Computed values

- the reaction AlH2Cl* → AlH2* + Cl* on Al/Ir-terminated IrAl(110): harmonic transition-state theory on rev-vdW-DF2 (remark: this method missed its lab check on barriers) log10 of the probability of reaction per surface impingement from the gas at 300 °C 0.0